[DD-RSH-CAM with spin-orbit coupling] rhombohedral YScO3 (yttrium orthoscandate) [R3c]: theoretical smallest vertical gap relative to the band gap Eg, both from DD-RSH-CAM = 0.00 eV
[r²SCAN] FeB-type titanium monosilicide [Pnma]: volume = 14.7 Å³ per atom
[r²SCAN] tetragonal ordered Mg0.5Zn0.5Be3O4 [I-4m2], (114) facet: surface energy = 1.30 J/m2
[r2SCAN+rVV10 with HSE06 band edges] GaAs(110) (F-43m)/RuSb2(010) (Pnnm), fit 2: band offset VBM(film) − VBM(substrate) = 0.243 eV, band offset CBM(film) − CBM(substrate) = 1.03 eV
[r2SCAN+rVV10 with HSE06 band edges] film of Ir(100) (Fm-3m) on Ga2O3(100) (C2/m) (remark: this method failed a lab check: a barrier's change between two metals on one substrate): φBn = 0.779 eV, φBp = 3.39 eV [lab value: Ir on Ga2O3 (β): Schottky barrier for electrons 1.29 eV (n-type, e-beam evaporated contact, ideality factor 1.45, I-V)]
[r²SCAN] cubic Ca4SbTe3 [Pm-3m]: B0 = 39 GPa
[HSE06 + SOC] InGaAs (In content 81.25%)/In0.5Al0.5As0.875P0.125, (001) orientation, at the in-plane lattice constant of InP: band offset CBM(second layer) − CBM(first layer) = 0.686 eV, band offset VBM(first layer) − VBM(second layer) = 0.398 eV, theoretical band gap Eg of the first layer = 0.421 eV, theoretical band gap Eg of the second layer = 1.51 eV
[r2SCAN+rVV10 with HSE06 band edges] LiF(100) (Fm-3m)/Rb2PtS2(011) (Immm): band offset VBM(film) − VBM(substrate) = -5.73 eV, band offset CBM(film) − CBM(substrate) = 3.71 eV
[r2SCAN+rVV10 with HSE06 band edges] MgF2(100) (P4_2/mnm)/MgTa2O6(100) (P4_2/mnm): band offset VBM(film) − VBM(substrate) = -2.46 eV, band offset CBM(film) − CBM(substrate) = 2.73 eV
[r2SCAN+rVV10] Ta6CN2 [P-31m], partner: Cu(111): work of adhesion to Cu(111) (r2SCAN+rVV10) = 4.44 J/m2
[r2SCAN+rVV10 with HSE06 band edges] Im-3m Na(111) on Fd-3m Si(111) (remark: this method failed a lab check: a barrier's change between two metals on one substrate): φBn = 0.903 eV, φBp = 0.213 eV [lab value: Na on Si: Schottky barrier for electrons 0.43 eV (300 K, n-type)]
[r2SCAN with HSE06 band edges] Ir on top of a-HfO2 (remark: a learned potential made the glass; doubtful): φBp = 3.14 eV
[r2SCAN+rVV10] WSe2(0001) (P6_3/mmc) on a BAs(111)B (F-43m) substrate: work of separation W_sep = 0.289 J/m2, minimum distance across the interface d_min = 3.45 Å
[r²SCAN] orthorhombic HfWB3 [Cmcm]: volume = 10.0 Å³ per atom
[r2SCAN+rVV10 with HSE06 band edges] MgO(100) (Fm-3m)/InN(11-20) (P6_3mc): band offset VBM(film) − VBM(substrate) = -0.943 eV, band offset CBM(film) − CBM(substrate) = 5.07 eV [lab value: the interface of MgO with InN: valence band offset 1.59 eV (in size, MgO(111) on InN, photoemission), conduction band offset 5.54 eV (in size, MgO(111) on InN, photoemission)]
[r²SCAN] monoclinic Tl2Ge2O7 [P2_1/c], (100) facet: VBM depth below vacuum = 7.68 eV
[r2SCAN+rVV10] Fe(110) on Ga2O3(010) (β-gallia structure): interface spacing = 1.46 Å
[r2SCAN+rVV10 with HSE06 band edges] monolayer Bi2Se3 stacked on monolayer SiH: band offset CBM(top layer) − CBM(bottom layer) = -2.76 eV
[r²SCAN] Mo4Ga2N [P4/mmm]: theoretical Eg = 0.00 eV
[HSE06 + SOC] In0.5Ga0.5As/In0.8125Ga0.1875As0.1875P0.8125 on In0.375Ga0.625As(001): band offset CBM(second layer) − CBM(first layer) = 0.211 eV, band offset VBM(first layer) − VBM(second layer) = 0.363 eV, theoretical band gap Eg of the first layer = 0.708 eV, theoretical band gap Eg of the second layer = 1.28 eV
[r2SCAN+rVV10] Li2S(110) (Fm-3m) on a BaTiO3(11-20) (R3m) substrate, fit 2: work of separation W_sep = 1.06 J/m2, minimum distance across the interface d_min = 1.82 Å, interfacial dipole = 0.243 eV
[r2SCAN+rVV10] SiGe(110) (F-43m) on an AlGaAs2(100) (P-4m2) [zincblende (110)] substrate: work of separation W_sep = 2.33 J/m2, minimum distance across the interface d_min = 2.39 Å, interfacial dipole = 0.422 eV
[r²SCAN] tetragonal Zr3Re3OsBe2 [P4_322], (112) facet: surface energy = 2.72 J/m2
[r2SCAN+rVV10 with HSE06 band edges] NaBr(110) (Fm-3m)/ZnAl2Te4(100) (I-4), fit 3: band offset VBM(film) − VBM(substrate) = -0.663 eV, band offset CBM(film) − CBM(substrate) = 2.48 eV
[r2SCAN+rVV10] Fd-3m ScNi2(100) on P63mc CdBr2(0001) [4H polytype] (remark: this method failed a lab check: work of separation): work of separation W_sep = 0.523 J/m2
[r2SCAN+rVV10] KMgF3(100) (Pm-3m) on an InGa3N4(010) (Cm) [wurtzite (11-20)] substrate: work of separation W_sep = 1.35 J/m2, minimum distance across the interface d_min = 2.08 Å, interfacial dipole = -0.391 eV
[r2SCAN+rVV10] monoclinic CaGaGeN3 [Cc], partner: Ag(001): work of adhesion to Ag(001) (r2SCAN+rVV10) = 1.32 J/m2, r2SCAN+rVV10 wetting ratio with Ag(001) = 0.52, Ag(001) interface energy σ_int from r2SCAN+rVV10 = 1.63 J/m2
[r2SCAN+rVV10] Ca4Al6O13(100) (I-43m) on a Si(100) (Fd-3m) substrate: minimum distance across the interface d_min = 1.67 Å, interfacial dipole = -2.96 eV
[r2SCAN+rVV10] SrPd2(111) (Fd-3m) on a CuAu3(111) (Pm-3m) substrate: work of separation W_sep = 2.19 J/m2, minimum distance across the interface d_min = 2.64 Å, contact potential difference Φ(film) − Φ(substrate) = -2.32 eV
[r2SCAN+rVV10] RbAgO(110) (I4/mmm) on a GaP(110) (F-43m) substrate: work of separation W_sep = 0.369 J/m2, minimum distance across the interface d_min = 2.83 Å, interfacial dipole = -1.76 eV
[r2SCAN+rVV10] HfC(100) (Fm-3m) on a Pt(111) (Fm-3m) substrate: work of separation W_sep = 3.67 J/m2, minimum distance across the interface d_min = 2.08 Å, contact potential difference Φ(film) − Φ(substrate) = -1.60 eV
[r2SCAN+rVV10] Ti(10-10) (P6_3/mmc) on a Hf5Te4(110) (I4/m) substrate: work of separation W_sep = 2.45 J/m2, minimum distance across the interface d_min = 2.73 Å, contact potential difference Φ(film) − Φ(substrate) = 0.555 eV